Within MACE-MPA-0 (machine-learned potential), SiGe in P63/mmc is found to have an energy relative to the Pm structure of 342.7 meV/atom.